First-principles data

SiH2I2* dissociation to SiH2I* + I* on the (10-12) face of Si-terminated NbSi2 carrying 7.8 CH3O per nm², 1.53 nm² of surface per periodic cell
functional: RPBE//rev-vdW-DF2
remark: the surface itself rearranges; it may split as it lands; the saddle has no imaginary mode on a rigid slab; the layer rearranges into a higher form than its reference, and a lower one may exist; the reactant is unbound in this method, so this means little
E_a from the adsorbed reactant: 4.93 eV

Ni(PF3)4(ads) on (Ni,Si)-terminated NiSi(111) with preadsorbed Ni (7.8 nm⁻²), 1.54 nm² of surface per periodic cell
functional: rev-vdW-DF2
remark: an adsorbed state may be short-lived
shortest bond between an Ni atom of the adsorbate and an Ni atom of the surface: 2.63 Å
shortest adsorbate-to-substrate P–Ni bond distance: 2.13 Å
max. Ni-P bond length (adsorbate): 2.46 Å
max. F-P bond length (adsorbate): 1.63 Å

adsorbate-free β-Si3N4(0001), surface N atom (bonded to 2 Si, and to As of the adsorbate; 0.3 Å below the adsorbate-free surface's top heavy atom) beside reacted AsH3 (split into AsH (on N and Si), H (on Si) and H (on N)), adsorbed at a surface density of 0.67 × 10¹⁴ per cm²
functional: r2SCAN ΔSCF on r2SCAN+rVV10 geometries
remark: its lab check passed, but had no case like this; the surface is metastable, as it has a lower form; other products may be lower
BE(N 1s) relative to E_vac of the surface prior to adsorption (single-line experimental calibration): 402.35 eV
N 1s CLS relative to the substrate component: -0.29 eV
N 1s initial-state shift vs. the substrate line: -0.08 eV
final-state (screening) contribution to the N 1s binding energy shift from the substrate line: -0.21 eV

MgO (Fm-3m), Li on Mg's site next to Li on Mg's site, charge -1, spin 1/2, about C2v symmetry, nucleus: Mg with 6 O at 2.04 to 2.13 Å, 2.1 Å from the atom with the most spin, mean of 2 alike
functional: DD-PBE0 on HSE06 geometries
remark: HSE06, which gave the structure, may spread the hole too far; the isotropic part lacks core polarization
²⁵Mg isotropic hyperfine coupling constant: 3.73 MHz
b(²⁵Mg) = (A∥ − a)/2: -0.67 MHz